Simulation summary

At the r²SCAN+D3(BJ)-ATM level, Sr2Y3ScO8 (Pmn21) shows a hole mass (harmonic mean over directions) of 2.684 m_e.
At the r2SCAN level, AlInLi₂Se₃S (P1) shows a hole mass (harmonic mean over directions) of 0.687 m_e, a highest zone-centre vibration of the computed cell of 413.5 cm⁻¹ and an energy of mixing from Li2InAlSe4 and Li2InAlS4 in the I-4 structure of 2.621 meV/atom.
At the MS-B86bl level, NbLaSr₂O₆ (I4/m) (remark: doubtful) shows a hole mass (harmonic mean over directions) of 2.818 m_e.
At the N12 level, ordered BaSe₀.₂₅Te₀.₇₅ (Cmmm) shows a hole mass (harmonic mean over directions) of 0.467 m_e.
At the LDA level, Cs₄H₄TeS₃ (Cm) (remark: doubtful) shows a hole mass (harmonic mean over directions) of 4.022 m_e.
According to TM, MnMg₃Se₂Te₂ (R3m) (remark: not the ground state) has a hole mass (harmonic mean over directions) of 0.379 m_e and a largest spin moment on one atom of 4.315 μB.
At the r2SCAN level, CuCoS2 (P21/m) shows a hole mass (harmonic mean over directions) of 1.052 m_e and a highest zone-centre vibration of the computed cell of 440.5 cm⁻¹.
At the vdW-DF-cx level, Al₂InScN₄ (P4̄m2) shows a hole mass (harmonic mean over directions) of 1.005 m_e.
At the PBEsol+D3 level, AuPS2 (Pm) (remark: doubtful) shows a hole mass (harmonic mean over directions) of 0.862 m_e.
At the N12 level, AgGeSeF (P4/nmm) shows a hole mass (harmonic mean over directions) of 0.382 m_e.
According to GFN1-xTB (tight binding), ordered Sn₀.₁₂₅Si₀.₈₇₅C (R3m) has a hole mass (harmonic mean over directions) of 1.653 m_e.
At the r2SCAN level, ordered Sc₀.₅In₀.₅N (R3m) shows a hole mass (harmonic mean over directions) of 0.915 m_e.
According to rMS-RPBEl, Cd₃Be₂STe₄ (R3m) has a hole mass (harmonic mean over directions) of 0.254 m_e.
According to GLLB-SC, ZnCd₃Mg₂Te₆ (C222) has a hole mass (harmonic mean over directions) of 0.308 m_e.
At the TASK level, HgCd₂S₂Te (P3m1) (remark: doubtful: the gap is so narrow that the bands may be inverted) shows a hole mass (harmonic mean over directions) of 0.215 m_e.
At the PBEsol level, NaBO₂ (I4̄2d) (remark: doubtful) shows a hole mass (harmonic mean over directions) of 1.732 m_e.
According to r2SCAN, Cs₆OTe₂ (P3̄m1) (remark: doubtful) has a hole mass (harmonic mean over directions) of 1.750 m_e.
At the PBEsol level, SnBe₂GeP₄ (I4̄) shows a hole mass (harmonic mean over directions) of 0.239 m_e, a shear modulus (Hill average) of 57.15 GPa, a Young's modulus (Hill average) of 139.6 GPa, an elastic constant C11 of 138.9 GPa and an elastic constant C12 of 56.26 GPa.
According to vdW-DF2, V₂Ba₂O₇ (C2/m) has a hole mass (harmonic mean over directions) of 3.022 m_e and a highest zone-centre vibration of the computed cell of 847.9 cm⁻¹.
At the LDA (VWN) level, cubic perovskite CsHgF3 (Pm-3m) (-2.4% biaxial strain in the (111) plane) (remark: doubtful) shows a hole mass (harmonic mean over directions) of 0.810 m_e.
At the PBEsol level, BNbO₄ (F4̄3m) (remark: doubtful) shows a hole mass (harmonic mean over directions) of 2.059 m_e.
At the r2SCAN level, HgCa₂F₆ (Immm) (remark: doubtful) shows a hole mass (harmonic mean over directions) of 3.182 m_e.
At the r²SCAN+D4 level, Te₃SeO₈ (Ama2) (remark: doubtful) shows a hole mass (harmonic mean over directions) of 1.363 m_e.
At the OFR2 level, Ti4Pt4PbSi3 (I-42m) shows a hole mass (harmonic mean over directions) of 0.698 m_e.